{"compound": "dissociation of adsorbed TiHF into adsorbed TiF and H on the N/Ti-terminated TiN(100) surface", "method": "r2SCAN+rVV10//rev-vdW-DF2", "remark": "this method puts whole depositions too far uphill", "ΔE_rxn (species adsorbed separately) [eV]": 1.37}
{"compound": "isolated B⁰–Hf⁰ atom pair", "system": "ΔE = E_pair − ΣE_atom, lowest electronic state identified", "method": "scalar-relativistic Hartree-Fock", "remark": "not checked against measurements", "energy relative to the separated atoms at R = 0.45 Å [eV]": 774.4, "energy relative to the separated atoms at R = 0.5 Å [eV]": 564.2, "energy relative to the separated atoms at R = 0.6 Å [eV]": 318.4}
{"compound": "amorphous In-Ga oxide (In:Ga = 1:2)", "system": "O atom (bonded to 3 In and 1 Ga at 1.82 to 2.49 Å), defect-free, quenched sample 1", "method": "LAK on r2SCAN geometries", "remark": "such values missed their lab check; a learned potential made the glass", "NQCC C_Q for ¹⁷O [MHz]": -1.43}
{"compound": "HgPt₅P", "space_group": "P4/mmm", "system": "crystal structure from r2SCAN", "method": "LAK + Boltzmann transport with a constant mean free path", "remark": "the same calculation in r2SCAN missed its lab check; a component's sign depends on the scattering that is assumed", "ordinary low-field Hall coefficient RH for B ∥ a at 295 K (negative for electrons) [×10⁻¹⁰ m³/C]": 4.14, "RH (ordinary, B → 0, B ∥ c, T = 295 K, negative if electron-like) [×10⁻¹⁰ m³/C]": 2.72, "orientationally averaged weak-field ordinary Hall coefficient at 295 K [×10⁻¹⁰ m³/C]": 3.67}
{"compound": "polar o-HfO₂ with 12.5% of the cations replaced by Gd and 3.12% of the O sites left vacant as compensation", "system": "fully relaxed at zero stress, one Hf₂₈Gd₄O₆₂ special quasirandom structure, uniform switching path that exchanges the polar and spacer layers", "method": "DFT-LDA", "remark": "not checked against measurements", "energy barrier for polarization reversal [meV per formula unit]": 48.4, "ΔE between final and initial polarization states, E_final − E_initial, with dopants kept on their original sites [meV per formula unit]": 47.0, "ferroelectric polarization Ps along c, half of the total reversal 2P_s [μC/cm2]": 43.1}
{"compound": "CF₂ on H-terminated diamond(100)-(2×1), one H per dimer atom", "system": "associative (non-dissociative) adsorption at 0.99 nm⁻²", "method": "r2SCAN+rVV10", "E_def(surface) [eV]": 0.00, "adsorbate strain energy (distortion/interaction analysis) [eV]": 0.00, "interaction energy between the distorted adsorbate and distorted surface [eV]": -0.19, "non-local dispersion part of the adsorption energy [eV]": -0.13, "ΔZPE of adsorption [eV]": 0.02, "highest adsorbate harmonic frequency [cm⁻¹]": 1188}
{"compound": "H₂O(ads) → OH(ads) + H(ads) on Si-terminated RhSi(011) (MnP type, axes b < a < c)", "method": "harmonic transition-state theory on optB88-vdW//rev-vdW-DF2", "remark": "the same calculation in rev-vdW-DF2 missed its lab check on barriers", "decadic logarithm of the forward rate coefficient in s⁻¹ at 200 °C": 10.3, "decadic logarithm of the forward rate coefficient in s⁻¹ at 300 °C": 10.7, "decadic logarithm of the forward rate coefficient in s⁻¹ at 400 °C": 10.9, "log10(k_rev/s⁻¹) at 300 °C, per site at unit coverages": 1.7, "log10 of the reactive sticking probability at 300 °C": -0.2}
{"compound": "SiH3(NiPr2) adsorbed on Ru(0001), with a full layer of H in fcc hollows", "system": "coverage 0.99 per nm², intact", "method": "rev-vdW-DF2", "remark": "not checked against measurements", "Ead (negative values indicate attraction to the surface) [eV]": -0.56}
{"compound": "amorphous In-Ga oxide (In:Ga = 1:5)", "system": "O atom (bonded to 3 Ga; 2.85 Å from the defect) at an O vacancy (charge +2; the missing O was bonded to 3 Ga; nearest metals Ga at 2.0 Å, Ga at 2.1 Å, Ga at 2.5 Å, In at 3.0 Å and Ga at 3.3 Å)", "method": "LAK on r2SCAN geometries", "remark": "such values missed their lab check; a learned potential made the glass", "NQCC C_Q for ¹⁷O [MHz]": 5.40}
{"compound": "a-C:H with 36 at.% H (modeled as C₉₆H₅₄)", "system": "reaction C=C + H2O → C(OH)-CH of one molecule with one C=C bond, at one 1.34 Å bond picked for a low transition state, with the attacked C bonded to 3 C, and the double bond's other C to 1 H and 2 C at angles of 116° and 128° to the bond, in the product", "method": "r2SCAN+rVV10", "remark": "the glass is a bond-switching model", "q_Bader(attacked C) [e]": 0.49, "Bader charge of the double bond's other C [e]": -0.01, "Bader charge q of the O from the incoming molecule [e]": -1.14, "net Bader charge on the transferring H [e]": 0.02}
{"compound": "GaN (0001) face bearing H₂O on one in four first-layer Ga atoms and OH on all the others", "system": "etch step *Ga + *OH + HF(g) + H2O(g) → *Ga-F + H2O(g) + H2O(g) (HF turning OH into H2O, with H2O as the proton's relay), 1.05 nm² supercell", "method": "r2SCAN+rVV10", "remark": "the polar slab has an unscreened field; the surface is metastable, as it has a lower form", "Ga-F distance in the product between the atoms that were meant to bond [Å]": 3.39}
{"compound": "reaction of HF with Si(OH)₂(CH₂SiH₃)₂ in water to give SiH₃(CH₃) and SiF(OH)₂(CH₂SiH₃)", "system": "1 M in pure H2O, no dissociation, no explicit solvent waters", "method": "PBE0-D3(BJ)/SMD//B3LYP-D4", "remark": "checked against only a few measurements; the continuum hydrates HF too weakly", "ΔG_rxn at 25 °C [kJ mol⁻¹]": -128.5}
{"compound": "amorphous Al₂O₃ with 7.2×10¹⁴ F atoms/cm²", "system": "reaction Al* + NH3(g) → Al(NH3)* at a top Al atom (originally bonded to 2 O and 2 F), 1.11 nm² supercell", "method": "rev-vdW-DF2//r2SCAN+rVV10", "remark": "not checked against measurements; a state may be metastable; one patch of a glass that a learned potential made; the surface is metastable, as it has a lower form", "ΔE of ligand uptake [eV]": -1.19}
{"compound": "sinoite (disilicon dinitride oxide)", "system": "O-site F neighboring interstitial H, charge -1, spin 1/2, about Cs symmetry, nucleus: O with 2 Si at 1.62 Å, 3.32 Å from the atom with the most spin", "method": "PBEsol on HSE06 geometries", "remark": "this charge is never the stable one", "isotropic hyperfine interaction with the oxygen-17 nucleus [MHz]": -5.85, "A_dip(¹⁷O) (A∥ = A_iso + 2A_dip) [MHz]": -1.84, "¹⁷O CQ [MHz]": -4.94, "Voronoi spin population of the atom [electrons]": 0.028}
{"compound": "thermal ALD of CoSi on Co/Si-terminated CoSi(100) from CoCl2, then SiH4, then H2", "system": "doses: 10 Pa for 2 s then 100 Pa for 10 s then 100 Pa for 10 s, with 5 s purges", "method": "a mean-field microkinetic model on r2SCAN+rVV10//rev-vdW-DF2 (worse than guessing on published processes)", "remark": "this model missed its lab check; growth from the precursor alone may be false; some by-products' volatility is assumed; the slab's lower magnetic state isn't used; self-limited growth, off the film's composition; the amount may depend on the film's assumed reach", "net Co deposition per ALD cycle at 400 °C [atoms/nm²]": 19, "net Si deposition per ALD cycle at 400 °C [atoms/nm²]": 38}
{"compound": "I⁻ formation from gas-phase CaI₂⁻ by neutral loss of CaI", "method": "ωB97M-V//ωB97X-D3(BJ)", "remark": "not checked against measurements", "dissociation energy (T = 0 K) [eV]": 1.89}